Calculated properties

Within r2SCAN+rVV10, Be and Ge co-doped wurtzite GaN (25% and 25% of cation sites, respectively) (zero stress, one Ga24Be12Ge12N48 special quasirandom structure (SQS)) (remark: not checked against measurements) is found to have an a lattice parameter of 3.079 Å and a c-axis length of 5.016 Å.

An ordered monolayer of the phosphonic acid C8H19O3P (R-PO(OH)2 → RPO3H* + H*, R = octyl, H* on a surface anion) on bare MgO(100) (3.25 molecules per nm², 2 per cell) was studied in rev-vdW-DF2 (remark: not checked against measurements), where its monolayer formation energy per molecule from the uncoated substrate and the vapor (negative values favorable) equals -2.81 eV and its areal reaction energy ΔE/A (uncoated surface and gas as reference, ΔE < 0 favorable) equals -9.1 eV/nm².

Within DFT-r2SCAN, Cu interstitial at a threading edge dislocation in ZnO (P6_3mc) (Burgers vector 1/3⟨11-20⟩, line along [0001], glide plane (1-100), core structure: 8 ring, one defect per 10.4 Å of line) (remark: this method missed its lab check in Si) is found to have a dislocation binding energy of the defect with charge +1, positive if attractive of 1.74 eV.

Within LDA on r2SCAN+rVV10 geometries, a slab model of the monoclinic ZrO2 (001) surface (P21/c, free-standing, 6 cation layers) (2×1 cell, bare, 1 Nb on Zr sites and 1 N on O sites per 54 Å² cell, dopants in the outermost cation layer) (remark: the same calculation in r2SCAN+rVV10 missed its lab check) is found to have an E_seg, energy with the dopant at the segregated site minus that with it at the film center of -0.695 eV per Nb.

Co interstitial at the (111) intrinsic stacking fault in Ge (Fd-3m) (in the q = +1 charge state) was studied in HSE06 on r2SCAN geometries (remark: not checked against measurements), where its segregation energy at the lowest-energy site in the fault (negative = bound) equals 0.162 eV.

Si–N bond cleavage in the silicon nitride cluster model SiH(OH)2-NHSiH3 by F⁻ with NH4⁺ in aqueous solution (1 M pre-complexed etchant, +3 explicit H2O, associative route) was studied in LC-ωPBE-D3(BJ)/SMD//B3LYP-D4 (remark: this method missed its lab check), where its G(reactant complex) − G(separated reactants) at 25 °C equals 19.1 kJ/mol, its ΔG of TS1 for Si-F bond formation at 25 °C with respect to the separate reactants equals 38.7 kJ/mol, its Gibbs free energy of the first intermediate (adduct) relative to the separated reactants at 25 °C equals 31.1 kJ/mol, its relative Gibbs energy of TS2 (hydrogen transfer, 25 °C, separated reactants as zero) equals 58.3 kJ/mol, its relative free energy at 25 °C of the adduct formed as the second intermediate, with the sum of the isolated reactants set to zero equals 16.5 kJ/mol and its Gibbs energy of the third activated complex (breaking of the Si-N bond and transfer of H) minus that of the separated reactants at 25 °C equals 18.3 kJ/mol.

polar Pca2₁ HfO2 with cation-site fractions of 6.25% Ba and 6.25% W (cell relaxed to zero stress, single Hf28Ba2W2O64 SQS, all units switched together via the tetragonal structure) was studied in r2SCAN+rVV10, where its mean anion shift relative to the cation sublattice equals 0.546 Å and its path-averaged Z* per anion equals -1.95 e.

A Hf atom (in a molecule with no bond to the surface; bonded to O and 11 C) of intact adsorbed Hf(MeCp)2Me(OMe) on (0001) face of beta-Si3N4 bearing 6.0 NH2 and 6.0 NH species per square nanometre (surface coverage 0.67 nm⁻²) was studied in PBEsol ΔSCF on r2SCAN+rVV10 geometries (remark: not checked against measurements; less sure for a transition metal in a compound), where its core-level Hf 4f7/2 binding-energy shift (relative to Hf bonded to O and 11 C in gaseous Hf(MeCp)2Me(OMe)) equals -0.99 eV.

Within r2SCAN+rVV10 on rev-vdW-DF2 geometries, an ordered monolayer of the phosphonic acid C12H24F3O3P (R-PO(OH)2 → RPO3H* + ½ H2, R = 12,12,12-trifluorododecyl) on clean Ni(111) (remark: not checked against measurements; a small difference, which magnifies errors) is found to have a grafting energy per additional molecule between grafting densities of 3.21 and 3.85 nm⁻² (negative = favourable) of -2.7 eV and a grafting energy per additional molecule between grafting densities of 3.85 and 4.81 nm⁻² (negative = favourable) of -2.5 eV.

Ni at the Σ7 (321)[-111] symmetric tilt grain boundary in bcc Mo (one solute atom per 0.93 nm²) was studied in RPBE (remark: only its sign in r2SCAN was checked against measurements), where its ΔW_sep per solute atom (Rice-Wang), solute at the most stable site of either fracture surface, negative for embrittlement equals -0.03 eV.

Within PBEsol on HSE06 geometries, Hf on Al's site next to a vacancy of Al in θ-Al2O3 (C2/m) (charge 0, spin 1, on the Al site with 4 O at a mean 1.77 Å and the Al site with 4 O at a mean 1.77 Å, about Cs symmetry, nucleus: Al with 4 O at 1.75 to 1.79 Å, 3.17 Å from the atom with the most spin, mean of 2 alike) (remark: the ground state is unsure; the isotropic part lacks core polarization) is found to have an a_iso(²⁷Al) of -2.39 MHz and a ²⁷Al anisotropic hyperfine constant b (A∥ = a + 2b) of 0.22 MHz.

wurtzite ZnS with Ca on 16.7% of the cation sites (stress-free, one quasi-random Zn40Ca8S48 cell) was studied in HSE06 on r2SCAN+rVV10 geometries (remark: this method missed its lab check), where its computed band-gap energy (counting any defect levels) equals 3.46 eV.